Within r2SCAN+rVV10 on rescaled r2SCAN geometries, one F atom captured by the C monovacancy in tetragonal Ti2CN (space group #141) (6-fold Ti-coordinated F, single N-on-C antisite, vacancy formation counted, reference HF minus H2 for F, pure C for the removed atom) (remark: not checked against measurements) is found to have a heat of solution without zero-point correction of 0.03 eV and a heat of solution with the ZPE correction calculated in r2SCAN of -0.03 eV.
The Ir_N defect in cubic HfN (space group #225) was studied in DFT (r2SCAN) (remark: not checked against measurements), where its Ir impurity formation energy, referenced to bulk Ir and N2 equals 6.59 eV.